Simulation summary

Q: What does RPBE//r2SCAN+rVV10 give for the reaction N-Ta(NtBu)(NEt2)2* + N2H4 → N-Ta(NtBu)(NEt2)(NHNH2)* + HNEt2 (co-reactant's ligand exchange; following N-H* + Ta(NtBu)(NEt2)3 → N-Ta(NtBu)(NEt2)2* + HNEt2; the grafted Ta is bonded to one NH of the surface) on β-Si3N4(0001) terminated with 6.0 NH2 and 6.0 NH groups per nm² (A_cell = 1.50 nm²) (remark: not checked against measurements; includes a rearrangement after desorption)?
A: The ΔE_des (gaseous product) is -1.75 eV.

Q: What does HSE06-D3(BJ)//r2SCAN+rVV10 with a ωB97M-V cluster correction give for the etch step (*O)3SiF + HF(g) + H2O(g) → (*O)2SiF2 + *OH + H2O(g) (HF breaking the Si-O back bond, with H2O as the proton's relay; once the site has reacted with 1 HF) on bare α-quartz SiO2(0001) closed by siloxane bridges (A_cell = 1.44 nm²) (remark: not checked against measurements; a better way to the gas may need less)?
A: The E_des of the gaseous product is 0.47 eV.

Q: What does RPBE//r2SCAN+rVV10 give for the etch step *SH + *SH → *S + H2S(g) (H2S forming from SH and a neighbouring SH; once the site has reacted with 2 HF) on adsorbate-free zinc-blende ZnS(110) surface (1.22 nm² slab cell) (remark: not checked against measurements)?
A: The E_des(product) is 0.23 eV.

Task: estimate the rev-vdW-DF2//r2SCAN+rVV10 result for the ligand transfer Cl* + HCOOH → HCOO* + HCl, which hands HCOO to a top Ga atom (originally bonded to 3 N and 2 Cl) on 3/4-ML Cl-covered GaN(0001) (ML = one Cl per top Ga) (1.05 nm² slab cell) (remark: not checked against measurements; includes a rearrangement after desorption; other bonds change too; the polar slab has an unscreened field; the product has a lower form).
Answer: E_des(product) -0.17 eV